gas-phase dissociative ionization e⁻ + Hacnac → CH3C(O)CHC(CH3)NH + CH3⁺ + 2 e⁻, parent molecule: 4-methylamino-3-penten-2-one; ωB97M-V//ωB97X-D3(BJ); minimum energy thermochemically required for the reaction at 0 K 13.10 eV
gas-phase electron-impact dissociative ionization CFCl$_3$ + e⁻ → F⁺ + CCl$_3$ + 2e⁻; B2GP-PLYP-D3(BJ)//ωB97X-D3(BJ) (remark: this method's mean absolute error is over its lab check's limit); minimum energy thermochemically required for the reaction at 0 K 21.75 eV
gas-phase dissociative electron attachment e⁻ + BBr3(OMe2) → BBr2(OMe2)⁻ (as loosely held pieces) + Br; PBE0-D3(BJ)//ωB97X-D3(BJ) (remark: not checked against measurements); minimum energy thermochemically required for the reaction at 0 K 3.03 eV
the gas-phase dissociative ionization e⁻ + MoOCl(OH) → MoCl(OH)⁺ + O + 2 e⁻; PBE0-D3(BJ)//ωB97X-D3(BJ) (remark: not checked against measurements); minimum energy thermochemically required for the reaction at 0 K 14.37 eV
gas-phase ion-pair formation e⁻ + HNiPr2 → NHiPr⁺ (rearranged) + iPr⁻ + e⁻, parent molecule: diisopropylamine; B2GP-PLYP-D3(BJ)//ωB97X-D3(BJ) (remark: not checked against measurements); minimum energy thermochemically required for the reaction at 0 K 8.47 eV
the gas-phase dissociative electron attachment e⁻ + TiCl4(OMe2) → TiCl3(OMe2) + Cl⁻; PBE0-D3(BJ)//ωB97X-D3(BJ) (remark: not checked against measurements); minimum energy thermochemically required for the reaction at 0 K -0.48 eV
gas-phase dissociative ionization e⁻ + iPr → C3H6 + H⁺ + 2 e⁻, parent molecule: isopropyl radical; ωB97M-V//ωB97X-D3(BJ) (remark: not checked against measurements); minimum energy thermochemically required for the reaction at 0 K 14.99 eV
gas-phase ion-pair formation e⁻ + PdCp(OH) → PdCp⁺ + OH⁻ + e⁻; B2GP-PLYP-D3(BJ)//ωB97X-D3(BJ) (remark: not checked against measurements; a ground state's spin is unsure); minimum energy thermochemically required for the reaction at 0 K 7.72 eV
gas-phase ion-pair formation e⁻ + MoO2(Me-amd)2 → MoO(Me-amd)2⁺ + O⁻ + e⁻, Me-amd: N,N'-dimethylacetamidinato; r2SCAN-D4//ωB97X-D3(BJ) (remark: not checked against measurements); minimum energy thermochemically required for the reaction at 0 K 9.44 eV
fragmentation of an isolated La(SH)$_2$ molecule into La(SH)⁻ and SH upon electron attachment; r2SCAN-D4//ωB97X-D3(BJ) (remark: not checked against measurements); minimum energy thermochemically required for the reaction at 0 K 2.93 eV
e + TeH(SiH$_3$) → SiH$_3$ + TeH+ + 2e (dissociative ionization, gas phase); PBE0-D3(BJ)//ωB97X-D3(BJ) (remark: not checked against measurements); minimum energy thermochemically required for the reaction at 0 K 11.69 eV
gas-phase electron-impact dissociative ionization CHFCl + e⁻ → F⁺ + CHCl + 2e⁻; PBE0-D3(BJ)//ωB97X-D3(BJ) (remark: not checked against measurements; a ground state's spin is unsure); minimum energy thermochemically required for the reaction at 0 K 22.48 eV
the gas-phase dissociative ionization e⁻ + CH2=C=O → CHCO + H⁺ + 2 e⁻, parent molecule: ketene; CCSD(T)//ωB97X-D3(BJ); minimum energy thermochemically required for the reaction at 0 K 18.11 eV
electron-impact cracking of TaHCl$_4$ gas to TaHCl$_3$⁺ + Cl + 2e⁻; B2GP-PLYP-D3(BJ)//ωB97X-D3(BJ) (remark: not checked against measurements); minimum energy thermochemically required for the reaction at 0 K 11.31 eV
gas-phase dissociative electron attachment e⁻ + AlHPh → AlH⁻ + Ph; ωB97M-V//ωB97X-D3(BJ) (remark: not checked against measurements); minimum energy thermochemically required for the reaction at 0 K 2.22 eV
dissociative electron attachment to gas-phase CHBrI$_2$ yielding Br⁻ and CHI$_2$; B2GP-PLYP-D3(BJ)//ωB97X-D3(BJ) (remark: not checked against measurements); minimum energy thermochemically required for the reaction at 0 K -0.75 eV
gas-phase electron-impact dissociative ionization As(O)H + e⁻ → O⁺ + AsH + 2e⁻; CCSD(T)//ωB97X-D3(BJ) (remark: not checked against measurements); minimum energy thermochemically required for the reaction at 0 K 18.15 eV
gas-phase dissociative ionization e⁻ + CuH(hfac) → CuH⁺ + hfac + 2 e⁻, hfac: hexafluoroacetylacetonato; ωB97M-V//ωB97X-D3(BJ) (remark: not checked against measurements); minimum energy thermochemically required for the reaction at 0 K 12.10 eV
gas-phase dissociative electron attachment e⁻ + ZnCl(NEtMe) → Zn(NEtMe) + Cl⁻; B2GP-PLYP-D3(BJ)//ωB97X-D3(BJ) (remark: not checked against measurements); minimum energy thermochemically required for the reaction at 0 K 1.06 eV
the gas-phase ion-pair formation e⁻ + CrCl2 → CrCl⁺ + Cl⁻ + e⁻; r2SCAN-D4//ωB97X-D3(BJ) (remark: not checked against measurements); minimum energy thermochemically required for the reaction at 0 K 8.72 eV
gas-phase dissociative electron attachment e⁻ + HfEt(NMe2)2 → Hf(NMe2)2 + C2H5⁻; PBE0-D3(BJ)//ωB97X-D3(BJ) (remark: not checked against measurements); minimum energy thermochemically required for the reaction at 0 K 3.18 eV
gas-phase dissociative ionization e⁻ + BH3(NHMe2) → BH2(NHMe2)⁺ + H + 2 e⁻; PBE0-D3(BJ)//ωB97X-D3(BJ) (remark: not checked against measurements); minimum energy thermochemically required for the reaction at 0 K 9.53 eV
OH⁻ + HfF$_2$ fragmentation channel in DEA to gaseous HfF$_2$(OH); B2GP-PLYP-D3(BJ)//ωB97X-D3(BJ) (remark: not checked against measurements; the spin-orbit correction may lower a closed shell slightly too much); minimum energy thermochemically required for the reaction at 0 K 3.83 eV
the gas-phase ion-pair formation e⁻ + GaMe2(SiCl3) → GaMe(SiCl3)⁺ + CH3⁻ + e⁻; PBE0-D3(BJ)//ωB97X-D3(BJ) (remark: not checked against measurements); minimum energy thermochemically required for the reaction at 0 K 9.60 eV
the gas-phase dissociative electron attachment e⁻ + SiF3(OSiMe3) → SiF2(OSiMe3) + F⁻; B2GP-PLYP-D3(BJ)//ωB97X-D3(BJ) (remark: not checked against measurements); minimum energy thermochemically required for the reaction at 0 K 3.64 eV
the gas-phase dissociative electron attachment e⁻ + CHClBr2 → CHClBr⁻ + Br; r2SCAN-D4//ωB97X-D3(BJ) (remark: not checked against measurements); minimum energy thermochemically required for the reaction at 0 K 1.00 eV
I-loss channel forming AsH$_2$⁻ in DEA to gaseous AsH$_2$I; CCSD(T)//ωB97X-D3(BJ) (remark: not checked against measurements); minimum energy thermochemically required for the reaction at 0 K 0.75 eV
gas-phase dissociative ionization e⁻ + AlMe(CF3) → AlMe⁺ + CF3 + 2 e⁻; B2GP-PLYP-D3(BJ)//ωB97X-D3(BJ) (remark: not checked against measurements); minimum energy thermochemically required for the reaction at 0 K 9.52 eV
gas-phase dissociative ionization e⁻ + ZnEt(SiMe3) → Zn(SiMe3)⁺ + C2H5 + 2 e⁻; ωB97M-V//ωB97X-D3(BJ) (remark: not checked against measurements); minimum energy thermochemically required for the reaction at 0 K 8.58 eV
gas-phase dissociative electron attachment e⁻ + Ta(NtBu)F2 → Ta(NtBu)F + F⁻; PBE0-D3(BJ)//ωB97X-D3(BJ) (remark: not checked against measurements); minimum energy thermochemically required for the reaction at 0 K 3.32 eV
gas-phase dissociative ionization e⁻ + Ir(EtCp)(CO) → Ir(EtCp)⁺ + CO + 2 e⁻; ωB97M-V//ωB97X-D3(BJ) (remark: not checked against measurements; a ground state's spin is unsure); minimum energy thermochemically required for the reaction at 0 K 8.97 eV
gas-phase dissociative electron attachment e⁻ + Al(O)Me → AlO + CH3⁻; ωB97M-V//ωB97X-D3(BJ) (remark: not checked against measurements); minimum energy thermochemically required for the reaction at 0 K 3.09 eV